Calculated properties

With HSE06, we obtain for orthorhombic Cu₃Pt₆WMo₂ (Cmmm) (under biaxial strain of -2% in the (001) plane) a density of states within about 0.4 eV of the Fermi level of 0.414 states/eV per atom.
With LDA, we obtain for rhombohedral ZrIn₂Cl₆ (R3̄) (keeping the In₂ZrBr₆ lattice) (remark: doubtful: the result may have an error that comes from the set-up or the analysis) a mean electron effective mass of 2.25 electron masses.